compound & case & method & remark & Bader charge on the reacting Ru atom in the transition state [e] & Bader charge on the reacting C atom in the transition state [e] & Bader charge on the reacting H atom in the transition state [e] \\
\hline
bare Ru(0001) slab & reaction Ru(EtCp)2 → C14H17Ru* + H* (by C-H scission; Ru(EtCp)2 = bis(ethylcyclopentadienyl)ruthenium) at a full inhibitor layer of benzaldehyde (bound by benzaldehyde → C7H5O* + ½ H2; 2.5 per nm²), in-plane cell area 1.57 nm² & r2SCAN+rVV10 & the inhibitors move aside, over an unknown barrier & 0.13 & -0.25 & -0.03 \\